DFT results

Crystal, Space group, Functional, First moment of the normalized barium partial phonon density of states [cm⁻¹], First moment of the normalized strontium partial phonon density of states [cm⁻¹], First moment of the normalized aluminum partial phonon density of states [cm⁻¹], First moment of the normalized oxygen partial phonon density of states [cm⁻¹], First moment of the normalized fluorine partial phonon density of states [cm⁻¹]
BaSr₂AlO₄F, I4/mcm, r2SCAN, 104, 151, 480, 377, 253